According to r2SCAN+rVV10 with HSE06 band edges, a niobium dopant on a gallium site (Nb_Ga) in cubic gallium antimonide (optimal growth conditions for doping, Nb at -0.71 eV and Ga at -0.26 eV on a chemical-potential scale where the pure elements are 0) (remark: an unsure finite-size correction; not checked against measurements) has a formation energy with Fermi level at valence band top (charge +2) of 3.07 eV, a formation energy with Fermi level at valence band top (charge 0) of 2.56 eV, a formation energy with Fermi level at valence band top (charge -1) of 3.58 eV, a formation energy with Fermi level at valence band top (charge -2) of 4.72 eV, a formation energy with Fermi level at valence band top (charge -4) of 7.04 eV and a formation energy with Fermi level in mid gap of 2.56 eV.

At the HSE06 level, a zirconium dopant on a tungsten site (Zr_W) in tungstenite (tungsten disulphide) [P6₃/mmc] (chemical potentials referenced to the elemental phases) (remark: a hybrid suits this metal reservoir poorly; not checked against measurements) shows a formation energy with Fermi level at valence band top (charge -2) of 0.10 eV.

At the HSE06 level, a cobalt interstitial defect (Coᵢ) in alpha-calcium fluoride (chemical potentials referenced to the elemental phases) (remark: a lower state may be missing; a hybrid suits this metal reservoir poorly; not checked against measurements) shows a formation energy with Fermi level at valence band top (charge -1) of 14.12 eV and a formation energy with Fermi level at valence band top (charge -3) of 31.66 eV.

At the r2SCAN with HSE06 band edges level, Gd on Zr's site in ZrO2 [P42/nmc] (in the growth that favours it most, with chemical potentials relative to the elements of -7.97 eV for Gd and -8.96 eV for Zr) (remark: the guest's 4f shell is frozen; not checked against measurements) shows a formation energy with Fermi level at valence band top (charge +1) of 0.13 eV.

According to r2SCAN with HSE06 band edges, a manganese interstitial defect (Mnᵢ) in normal spinel magnesium aluminum oxide (dopant-favourable growth limit, μ_Mn − μ_Mn(elemental) = 0 eV) (remark: a lower state may be missing; not checked against measurements) has a formation energy with Fermi level at valence band top (charge +2) of -3.66 eV, a formation energy with Fermi level at valence band top (charge +1) of 1.85 eV, a formation energy with Fermi level at valence band top (charge 0) of 8.18 eV, a formation energy with Fermi level at valence band top (charge -2) of 23.23 eV and a formation energy with Fermi level in mid gap of 3.52 eV.

According to r2SCAN with HSE06 band edges, a silicon interstitial defect (Siᵢ) in C-type lanthanum(III) oxide (dopant-favourable growth limit, μ_Si − μ_Si(elemental) = -0.28 eV) (remark: a lower state may be missing; an unsure finite-size correction; not checked against measurements) has a formation energy with Fermi level at valence band top (charge +4) of -11.42 eV and a formation energy with Fermi level in mid gap of -1.57 eV.

According to r2SCAN with HSE06 band edges, a potassium dopant on a hafnium site (K_Hf) in ordered Hf₀.₅Zr₀.₅O₂ [Cmmm] (optimal growth conditions for doping, K at -2.19 eV and Hf at -9.21 eV on a chemical-potential scale where the pure elements are 0) (remark: the host itself is unstable; the chemical potentials are unsure; not checked against measurements) has a formation energy with Fermi level at valence band top (charge -1) of 8.09 eV, a formation energy with Fermi level at valence band top (charge -3) of 9.51 eV and a formation energy with Fermi level in mid gap of 1.56 eV.

At the r2SCAN with HSE06 band edges + a polaron self-interaction correction level, a calcium dopant on an yttrium site (Ca_Y) in orthorhombic yttrium trifluoride [Pnma] (optimal growth conditions for doping, Ca at -10.54 eV and Y at -14.71 eV on a chemical-potential scale where the pure elements are 0) (remark: not checked against measurements) shows a formation energy with Fermi level at valence band top (charge 0) of 1.07 eV.

At the r2SCAN with HSE06 band edges level, Ru on In's site in InAlP2 [P-4m2] (in the growth that favours it most, with chemical potentials relative to the elements of -0.72 eV for Ru and -0.09 eV for In) (remark: not checked against measurements) shows a formation energy with Fermi level at valence band top (charge +2) of 1.75 eV, a formation energy with Fermi level at valence band top (charge +1) of 1.60 eV, a formation energy with Fermi level at valence band top (charge 0) of 2.54 eV, a formation energy with Fermi level at valence band top (charge -1) of 4.07 eV, a formation energy with Fermi level at valence band top (charge -2) of 6.18 eV and a formation energy with Fermi level in mid gap of 2.54 eV.

At the r2SCAN+rVV10 with HSE06 band edges level, Sn on Cd's site in Mg3CdTe4 [P-43m] (an ordered alloy, in the growth that favours it most, with chemical potentials relative to the elements of 0 eV for Sn and -0.47 eV for Cd) (remark: not checked against measurements) shows a formation energy with Fermi level at valence band top (charge +2) of -1.02 eV, a formation energy with Fermi level at valence band top (charge +1) of -0.24 eV, a formation energy with Fermi level at valence band top (charge 0) of 1.05 eV, a formation energy with Fermi level at valence band top (charge -1) of 3.94 eV, a formation energy with Fermi level at valence band top (charge -2) of 7.21 eV and a formation energy with Fermi level in mid gap of 1.05 eV.

According to r2SCAN with HSE06 band edges, an iron interstitial defect (Feᵢ) in sellaite (magnesium fluoride) (dopant-favourable growth limit, μ_Fe − μ_Fe(elemental) = 0 eV) (remark: a lower state may be missing; the guest may have taken a host atom's site; not checked against measurements) has a formation energy with Fermi level at valence band top (charge -1) of 15.51 eV.

At the r2SCAN+rVV10 with HSE06 band edges level, a rhenium dopant on an antimony site (Re_Sb) in rhombohedral antimony tritelluride [R3̄m] (optimal growth conditions for doping, Re at -0.07 eV and Sb at 0 eV on a chemical-potential scale where the pure elements are 0) (remark: an unsure finite-size correction; not checked against measurements) shows a formation energy with Fermi level at valence band top (charge 0) of 1.83 eV and a formation energy with Fermi level at valence band top (charge -1) of 2.21 eV.

At the r2SCAN with HSE06 band edges level, Ag on Al's site in luzonite Ga3AlAs4 [P-43m] (an ordered alloy, in the growth that favours it most, with chemical potentials relative to the elements of 0 eV for Ag and -1.25 eV for Al) (remark: not checked against measurements) shows a formation energy with Fermi level at valence band top (charge 0) of 1.79 eV, a formation energy with Fermi level at valence band top (charge -1) of 2.25 eV, a formation energy with Fermi level at valence band top (charge -2) of 3.08 eV and a formation energy with Fermi level in mid gap of 1.41 eV.

According to r2SCAN with HSE06 band edges + a polaron self-interaction correction, a bromine dopant on a fluorine site (Br_F) in trigonal yttrium oxyfluoride (optimal growth conditions for doping, Br at -3.09 eV and F at -6.04 eV on a chemical-potential scale where the pure elements are 0) (remark: not checked against measurements) has a formation energy with Fermi level at valence band top (charge +1) of 1.89 eV.

According to r2SCAN with HSE06 band edges, a strontium dopant on a zinc site (Sr_Zn) in zinc orthostannate (Zn₂SnO₄) [P4₁22] (Wyckoff 4c, CN = 4 (O), d_avg = 1.99 Å, growth conditions minimizing the formation energy, with μ_Sr − μ_Sr(element) = -5.67 eV and μ_Zn − μ_Zn(element) = -2.18 eV) (remark: not converged with the cell's size; not checked against measurements) has a formation energy with Fermi level at valence band top (charge 0) of 1.22 eV and a formation energy with Fermi level in mid gap of 1.22 eV.

According to r2SCAN+rVV10 with HSE06 band edges, a phosphorus interstitial defect (Pᵢ) in orthorhombic antimony(III) selenide [Pnma] (dopant-favourable growth limit, μ_P − μ_P(elemental) = 0 eV) (remark: a lower state may be missing; not checked against measurements) has a formation energy with Fermi level at valence band top (charge +3) of -0.83 eV, a formation energy with Fermi level at valence band top (charge +2) of 0.00 eV, a formation energy with Fermi level at valence band top (charge +1) of 0.64 eV, a formation energy with Fermi level at valence band top (charge 0) of 1.68 eV, a formation energy with Fermi level at valence band top (charge -1) of 2.00 eV and a formation energy with Fermi level in mid gap of 1.28 eV.

At the r2SCAN with HSE06 band edges level, interstitial Cr in MgZn7Se8 [F-43m] (an ordered alloy, in the growth that favours it most, with chemical potentials relative to the elements of 0 eV for Cr) (remark: a lower state may be missing; not checked against measurements) shows a formation energy with Fermi level at valence band top (charge +2) of -0.51 eV, a formation energy with Fermi level at valence band top (charge +1) of 0.33 eV and a formation energy with Fermi level in mid gap of 1.58 eV.

At the r2SCAN with HSE06 band edges level, a sodium dopant on an aluminum site (Na_Al) in ordered In₀.₂₅Al₀.₇₅As [P4̄3m] (ordered alloy, under the most favorable growth conditions for the defect, Δμ_Na = -0.92 eV and Δμ_Al = -1.14 eV relative to the elemental phases) (remark: the defect may not keep this charge in a larger cell; not checked against measurements) shows a formation energy with Fermi level at valence band top (charge +2) of 3.20 eV.

According to r2SCAN+rVV10 with HSE06 band edges, a rhenium dopant on a zinc site (Re_Zn) in ordered Mg₀.₅Zn₀.₅Se [P4̄m2] (ordered alloy, Δμ_Re = 0 eV and Δμ_Zn = 0 eV relative to the elemental phases) (remark: an unsure finite-size correction; not checked against measurements) has a formation energy with Fermi level at valence band top (charge +3) of 2.10 eV.

At the r2SCAN+rVV10 with HSE06 band edges level, Au on Cd's site in wurtzite CdSe [P63mc] (in the growth that favours it most, with chemical potentials relative to the elements of 0 eV for Au and -1.27 eV for Cd) (remark: an unsure finite-size correction; not checked against measurements) shows a formation energy with Fermi level at valence band top (charge +3) of 2.14 eV.

At the r2SCAN with HSE06 band edges level, a lead dopant on a gallium site (Pb_Ga) in ordered Ga₀.₂₅Al₀.₇₅P [P4̄3m] (ordered alloy, under the most favorable growth conditions for the defect, Δμ_Pb = -0.04 eV and Δμ_Ga = -1 eV relative to the elemental phases) (remark: not checked against measurements) shows a formation energy with Fermi level at valence band top (charge +1) of -0.27 eV and a formation energy with Fermi level at valence band top (charge -1) of 3.53 eV.

At the r2SCAN+rVV10 with HSE06 band edges level, a silver dopant on a germanium site (Ag_Ge) in α-germanium monoselenide [Pnma] (μ_Ag − μ_Ag(elemental) = 0 eV, μ_Ge − μ_Ge(elemental) = 0 eV) (remark: not checked against measurements) shows a formation energy with Fermi level at valence band top (charge -1) of 1.02 eV and a formation energy with Fermi level at valence band top (charge -2) of 2.51 eV.

At the r2SCAN with HSE06 band edges level, Pt on Zn's site in MgZnO2 [Pmc21] (an ordered alloy, in the growth that favours it most, with chemical potentials relative to the elements of 0 eV for Pt and -2.13 eV for Zn) (remark: the host itself is unstable; the chemical potentials are unsure; not checked against measurements) shows a formation energy with Fermi level at valence band top (charge +1) of 0.75 eV, a formation energy with Fermi level at valence band top (charge 0) of 3.12 eV, a formation energy with Fermi level at valence band top (charge -1) of 6.13 eV, a formation energy with Fermi level at valence band top (charge -2) of 9.86 eV and a formation energy with Fermi level in mid gap of 2.69 eV.

According to r2SCAN with HSE06 band edges, a gadolinium dopant on a gallium site (Gd_Ga) in ordered Ga₀.₇₅Al₀.₂₅P [P4̄3m] (ordered alloy, under the most favorable growth conditions for the defect, Δμ_Gd = -3.63 eV and Δμ_Ga = -0.99 eV relative to the elemental phases) (remark: not converged with the cell's size; the guest's 4f shell is frozen; not checked against measurements) has a formation energy with Fermi level at valence band top (charge 0) of 2.56 eV and a formation energy with Fermi level in mid gap of 2.56 eV.